First-principles data

| formula | symmetry | theory | result |
|---|---|---|---|
| Mg7(HAsO4)4(AsO4)2 | P-1 | r²SCAN | minimum hydrogen–oxygen bond distance d_min 1.01 Å; minimum arsenic–oxygen bond distance d_min 1.66 Å; minimum magnesium–oxygen bond distance d_min 2.00 Å |
| Zr3Ir2CuZnGa2 | Amm2 | r²SCAN | mean Zr Bader volume 13.4 Å3; mean Ir Bader volume 23.6 Å3; mean Cu Bader volume 15.7 Å3; mean Zn Bader volume 15.2 Å3; mean Ga Bader volume 16.4 Å3 |
| BiIrO4 | No. 14 | HSE | highest Ir on-site moment magnitude within atom-centered spheres 0.72 μB; highest O on-site moment magnitude within atom-centered spheres 0.23 μB |
| Rb3SmHo2Te6 | No. 12 | r2SCAN+rVV10 | effective mass of electrons 0.48 m₀ |
| Ni2FeGe | No. 216 | r²SCAN | magnetization 0.81 T; spin polarization at the Fermi level -6 % |
| C4H4N4Cl2 | No. 14 | r2SCAN+rVV10 | V_zz(Cl) 34.2 ×10²¹ V/m²; EFG asymmetry parameter η at the Cl site 0.14; absolute value of the nuclear quadrupole coupling constant of chlorine 67.6 MHz; maximum chlorine nuclear quadrupole resonance (NQR) frequency 33.9 MHz |
| Zr2CoPdCu | No. 11 | r²SCAN | absolute value of the nuclear quadrupole coupling constant of palladium 140 MHz; maximum palladium nuclear quadrupole resonance (NQR) frequency 41.1 MHz; V_zz(Cu) -2.47 ×10²¹ V/m²; EFG asymmetry parameter η at the Cu site 0.21; absolute value of the nuclear quadrupole coupling constant of copper 13.2 MHz; maximum copper nuclear quadrupole resonance (NQR) frequency 6.63 MHz |
| Ba3Mg4Ga4 | No. 71 | r²SCAN | ħω_p (intraband, unscreened) 2.39 eV; lowest bare plasma energy over all polarisations 1.88 eV; lowest-energy plasmon 10.98 eV; total solar absorptance of an opaque surface 44 %; luminous transmittance of a 10 nm thick film 20 %; hyperbolic window width 0.00 eV |